Simulation summary

- amorphous In-Ga-Zn-O (In:Ga:Zn = 1:3:6), O atom (neighbours Ga at 1.90 Å (which has 4 O), Zn at 1.99 Å (4 O), Zn at 2.02 Å (4 O), Zn at 2.10 Å (5 O)), non-defective cell, melt-quench realization 4, spectrum broadened by 1 eV, photon energies calibrated using the experimental ZnO peak: r2SCAN with half a core hole (remark: such values missed their lab check; a learned potential made the glass) oxygen K-edge XAS onset (0.25 Mb cross-section threshold) 532.19 eV, O K-edge absorption centroid position in the 528–548 eV window 539.05 eV, 1st peak energy in O K-XANES (of 2 peaks) 535.6 eV, O K-edge NEXAFS peak energy (2nd peak out of 2) 538.2 eV
- amorphous InGaZnO4, O atom (neighbours Ga at 1.79 Å (which has 4 O), In at 2.02 Å (5 O)), defect-free, quenched sample 8, 1 eV broadening, energy scale calibrated to ZnO's measured peak: r2SCAN with a full core hole (remark: such values missed their lab check; a learned potential made the glass) oxygen K-edge XAS onset (0.25 Mb cross-section threshold) 531.08 eV, O K-edge absorption centroid position in the 528–548 eV window 538.21 eV, 1st peak energy in O K-XANES (of 3 peaks) 533.2 eV, O K-edge NEXAFS peak energy (2nd peak out of 3) 535.7 eV, energy of the 3rd of 3 peaks in the O K-edge XAS spectrum 545.6 eV